r2SCAN+rVV10 gives (0001)-oriented wurtzite-type Al0.67Sc0.33N between Hf(0001) electrodes at zero bias (8 cation planes thick, ordered alloy with zigzag chains of the rarer cation, hcp Hf strained to fit the film, single domain, at the interface that the polarization points toward) (remark: not checked against measurements; an interface reacted; the film reconstructed here) a N_contacts/A for N(film)–Hf(electrode) of 25.3 per nm², a minimum distance between N in the film and Hf in the electrode of 2.21 Å, a mean interfacial bond length between film N and electrode Hf of 2.31 Å, a N_contacts/A for Al(film)–Hf(electrode) of 21.7 per nm², a minimum distance between Al in the film and Hf in the electrode of 2.91 Å and a mean interfacial bond length between film Al and electrode Hf of 2.95 Å.